Simulation summary

| Formula | Space group | Functional | Remark | Result |
|---|---|---|---|---|
| K2SrNb2O7 | I4/mmm, no. 139 | a calculation of effective masses (r2SCAN on HSE06's structure, without spin-orbit coupling) | or more | largest principal value of the conduction-band effective mass tensor 50 mₑ; mh* along the heaviest direction 50 mₑ |
| MoIrSi | Pnma, no. 62 | DFT (r2SCAN) | - | largest local moment 0.61 μ_B; magnetic polarization J 0.00 T; spin polarization ratio at the Fermi energy (absolute value) 0.0 %; magnetic energy difference ΔE = E_other − EFM (lowest-energy other order) -10 meV per magnetic atom |
| Ra3Ho4O9 | R32, no. 155 | DFT (r2SCAN) | 4f moments left out | total magnetic moment per atom 0.0 Bohr magnetons per atom |
| ThNi2Si2 | I4/mmm, no. 139 | DFT (r2SCAN) | - | bulk resistivity at room temperature 18 micro-ohm cm |